Computed values

We ran DD-PBE0 on HSE06 geometries on Cr replacing Al in corundum (Al<sub>2</sub>O<sub>3</sub>) (charge +1, spin 1, about C1 symmetry, nucleus: Cr with 6 O at 1.84 to 1.96 Å, part of the defect and with the most spin) (remark: not checked against measurements) and found that its C<sub>Q</sub>(⁵³Cr) is -38.9 MHz.